Computed values

Compound  System  Theory  Remark  Result
hydroxylated monoclinic HfO2(-111), with 2.3 terminal OH and 2.3 bridging OH per nm²  O atom (in C8H19HfO3; bonded to C and Hf, and to Hf of the surface) of the adsorbed product of the step O-Hf(OtBu)3* + H2O → O-Hf(OH)(OtBu)2* + tBuOH (earlier: Hf(OtBu)4 binds at O-H and loses OtBu as tBuOH), coverage 0.76 per nm²  r2SCAN+rVV10  the product may have lower forms  bonded O–C distance 1.47 Å; bonded O–Hf distance 2.07 Å; adsorbate–substrate bond distance d(O–Hf) 2.26 Å; vertical distance above the highest heavy atom of the adsorbate-free surface 0.6 Å
bare (0001)-oriented ruthenium surface  O atom (bonded to C and Hf) of intact adsorbed Hf(OEt)4, θ = 0.63 nm⁻²  r2SCAN+rVV10  -  bonded O–C distance 1.41 Å; bonded O–Hf distance 1.92 Å; vertical distance above the highest heavy atom of the adsorbate-free surface 3.9 Å